{"formula": "Pt2SiSn", "sg": "Fdd2", "xc": "GGA-PBEsol", "crystallographic density D_x [g/cc]": 12.70, "average nearest-neighbour interatomic distance [angstrom]": 2.512, "unit-cell edge length a [angstrom]": 10.78, "unit-cell edge length b [angstrom]": 13.59, "lattice constant c [angstrom]": 7.665, "Si-site bond length averaged over the 6 nearest neighbours [angstrom]": 2.511}
{"formula": "TiAl7", "sg": "Fm-3m", "case": "+2% biaxial strain in the (001) plane", "xc": "r²SCAN", "crystallographic density D_x [g/cc]": 3.036, "average nearest-neighbour interatomic distance [angstrom]": 2.821, "shortest center-to-vertex distance in the Al coordination polyhedron [angstrom]": 2.821, "longest Al–X distance (X = first-shell neighbor) [angstrom]": 2.877, "ε_⊥ (normal to the (001) plane) [%]": -2.005}
{"formula": "Rh13Cr3", "sg": "Amm2", "xc": "GGA-PBEsol", "crystallographic density D_x [g/cc]": 11.77, "average nearest-neighbour interatomic distance [angstrom]": 2.582, "unit-cell edge length a [angstrom]": 7.468, "unit-cell edge length b [angstrom]": 7.481, "lattice constant c [angstrom]": 7.542, "Rh-site bond length averaged over the 12 nearest neighbours [angstrom]": 2.655}
{"formula": "TiMoZrS3Se3", "sg": "R3", "xc": "r2SCAN+D3(BJ)", "crystallographic density D_x [g/cc]": 4.904, "average nearest-neighbour interatomic distance [angstrom]": 2.487, "unit-cell edge length a [angstrom]": 6.111, "lattice constant c [angstrom]": 17.84, "Mo-site bond length averaged over the 6 nearest neighbours [angstrom]": 2.521}
{"formula": "zinc-blende SiGe", "sg": "F-43m", "case": "-3.6% uniaxial strain along [001]", "xc": "HSE06", "crystallographic density D_x [g/cc]": 3.975, "average nearest-neighbour interatomic distance [angstrom]": 2.392, "shortest center-to-vertex distance in the Si coordination polyhedron [angstrom]": 2.392, "longest Si–X distance (X = first-shell neighbor) [angstrom]": 2.392, "mean strain normal to the load axis [%]": 1.019}
{"formula": "Mn2TiSe6", "sg": "P-3m1", "xc": "rev-vdW-DF2", "crystallographic density D_x [g/cc]": 5.711, "average nearest-neighbour interatomic distance [angstrom]": 2.492, "unit-cell edge length a [angstrom]": 3.499, "lattice constant c [angstrom]": 17.32, "Se-site bond length averaged over the 3 nearest neighbours [angstrom]": 2.492}
{"formula": "Al3Zr2", "sg": "Cmcm", "xc": "r²SCAN", "crystallographic density D_x [g/cc]": 4.690, "average nearest-neighbour interatomic distance [angstrom]": 2.703, "unit-cell edge length a [angstrom]": 3.281, "unit-cell edge length b [angstrom]": 26.13, "lattice constant c [angstrom]": 4.352, "mean distance between the Al site and its first-shell neighbors [angstrom]": 2.554, "observed": "Al3Zr2 (Fdd2): density 4.7 g/cm³ (X-ray density)"}
{"formula": "Hg4SSe2Te", "sg": "P2/m", "xc": "r²SCAN", "crystallographic density D_x [g/cc]": 9.618, "average nearest-neighbour interatomic distance [angstrom]": 2.863, "unit-cell edge length a [angstrom]": 7.069, "unit-cell edge length b [angstrom]": 4.084, "lattice constant c [angstrom]": 7.096, "∠(a, c) of the conventional cell [deg]": 109.3}
{"formula": "BeMn3Te4", "sg": "P-4m2", "xc": "r²SCAN", "remark": "not the ground state", "crystallographic density D_x [g/cc]": 4.773, "average nearest-neighbour interatomic distance [angstrom]": 2.661, "unit-cell edge length a [angstrom]": 4.324, "lattice constant c [angstrom]": 12.73, "Mn-site bond length averaged over the 4 nearest neighbours [angstrom]": 2.739}
{"formula": "ZrNbCrC", "sg": "P-6m2", "xc": "r²SCAN", "crystallographic density D_x [g/cc]": 6.855, "average nearest-neighbour interatomic distance [angstrom]": 2.329, "unit-cell edge length a [angstrom]": 3.053, "lattice constant c [angstrom]": 14.89, "Nb-site bond length averaged over the 12 nearest neighbours [angstrom]": 3.061}
{"formula": "In3N2As", "sg": "I-4m2", "xc": "r²SCAN", "crystallographic density D_x [g/cc]": 6.445, "average nearest-neighbour interatomic distance [angstrom]": 2.270, "unit-cell edge length a [angstrom]": 3.814, "lattice constant c [angstrom]": 15.85, "N-site bond length averaged over the 4 nearest neighbours [angstrom]": 2.214}
{"formula": "Pt2HfSe6", "sg": "C2/m", "xc": "r2SCAN+D3(BJ)", "crystallographic density D_x [g/cc]": 8.256, "average nearest-neighbour interatomic distance [angstrom]": 2.531, "unit-cell edge length a [angstrom]": 12.29, "unit-cell edge length b [angstrom]": 3.713, "lattice constant c [angstrom]": 10.30, "∠(a, c) of the conventional cell [deg]": 116.9}
{"formula": "PdMnYGe2", "sg": "I-4m2", "xc": "GGA-PBEsol", "crystallographic density D_x [g/cc]": 7.532, "average nearest-neighbour interatomic distance [angstrom]": 2.593, "unit-cell edge length a [angstrom]": 4.089, "lattice constant c [angstrom]": 10.43, "Pd-site bond length averaged over the 4 nearest neighbours [angstrom]": 2.470}
{"formula": "Co6MoW", "sg": "P-6m2", "xc": "r²SCAN", "crystallographic density D_x [g/cc]": 11.57, "average nearest-neighbour interatomic distance [angstrom]": 2.482, "unit-cell edge length a [angstrom]": 5.052, "lattice constant c [angstrom]": 4.114, "W-site bond length averaged over the 12 nearest neighbours [angstrom]": 2.534}
{"formula": "GeTi4S7Se3", "sg": "P3m1", "xc": "r2SCAN+rVV10", "crystallographic density D_x [g/cc]": 3.957, "average nearest-neighbour interatomic distance [angstrom]": 2.446, "unit-cell edge length a [angstrom]": 3.458, "lattice constant c [angstrom]": 29.41, "Ti-site bond length averaged over the 6 nearest neighbours [angstrom]": 2.457}
{"formula": "GaInAs2", "sg": "Pmc21", "xc": "HSE06", "crystallographic density D_x [g/cc]": 5.429, "average nearest-neighbour interatomic distance [angstrom]": 2.505, "unit-cell edge length a [angstrom]": 4.145, "unit-cell edge length b [angstrom]": 7.216, "lattice constant c [angstrom]": 6.838, "In-site bond length averaged over the 4 nearest neighbours [angstrom]": 2.629}